We ran DFT-r2SCAN on Ta5Cu [Cmmm, no. 65] and found that its mean net atomic charge of Ta from Bader analysis is 0.16 e and its mean net atomic charge of Cu from Bader analysis is -0.81 e.